{"compound": "low-density a-InGaZnO4 model with ρ = 5.24 g·cm⁻³", "system": "Zn atom (bonded to 4 O; 3.91 Å from the defect) at interstitial H (charge -1; as H on metal; nearest metals Zn at 1.7 Å, Zn at 1.8 Å, Ga at 3.3 Å, In at 3.5 Å and In at 3.6 Å)", "method": "r²SCAN", "remark": "such values missed their lab check; a learned potential made the glass; usually not the lowest form at this charge; includes a lasting rearrangement of the glass", "zinc-67 quadrupolar coupling C_Q [MHz]": -31.5, "quadrupole asymmetry parameter η": 0.28}